| Formula | System | Functional | Remark | ⁷¹Ga QCC (C_Q) [MHz] |
|---|---|---|---|---|
| low-density amorphous InGaZnO₄ (4.75 g/cm³) | Ga atom (bonded to 4 O at 1.77 to 2.00 Å), defect-free quenched configuration #3 | LAK on r²SCAN geometries | such values missed their lab check; a learned potential made the glass | 28.3 |